First-principles data

Calculations on In1 La2 Mg1 N1 (P4/mmm, no. 123) with HSE06 hybrid DFT yield a volume per atom of 23.9 Å3/atom.

With HSE06 hybrid DFT, we obtain for Ag10 Ge1 Si1 (Imm2, no. 44) a volume per atom of 17.4 Å3/atom.

With r2SCAN meta-GGA, we obtain for Al3 As1 Bi3 In1 (Pmm2, no. 25) a volume per atom of 31.1 Å3/atom.

With HSEsol+SOC, we obtain for Ag1 Ge2 Ir1 Sr1 (I4̄m2, no. 119) a volume per atom of 19.5 Å3/atom.

Calculations on Cl4 In2 Rb1 Tl1 (P2/m, no. 10) with r2SCAN meta-GGA yield a volume per atom of 33.7 Å3/atom.

With r2SCAN+SOC, we obtain for Ga1 In1 Pt2 (P4/mmm, no. 123) a volume per atom of 16.2 Å3/atom.

Calculations on Ga2S2Te (I41md) (+1.5% uniaxial strain along [100]) with PET-OMAD-S (machine-learned potential) yield a volume per atom of 25.3 Å3/atom.

Calculations on Hf1 Ti1 Zr2 (P4/mmm, no. 123) with PET-OMat-S (machine-learned potential) yield a volume per atom of 21.5 Å3/atom.